First-principles data

ordered RbMg<sub>0.25</sub>Cd<sub>0.75</sub>Cl<sub>3</sub> in No. 229 by r²SCAN with spin–orbit coupling -> spin-splitting energy ΔE (VB) 0.00 meV, VB spin-splitting coefficient α 0.00 eV Å, conduction-band spin splitting 0.00 meV, spin-splitting coefficient α<sub>CB</sub> 0.00 eV Å
C<sub>18</sub>H<sub>9</sub>BBrF<sub>2</sub>N<sub>3</sub> in No. 2 by r²SCAN+rVV10 shifted to the HSE06 gap -> theoretical excess of the optical onset over the energy gap 0.07 eV, absorption threshold for vertical transitions at α = 10 μm⁻¹ 2.23 eV, coefficient of direct absorption for 589 nm light 0.00 per μm, η<sub>max</sub> of an ideal 0.5 μm thick solar cell (direct transitions only) 12.5 %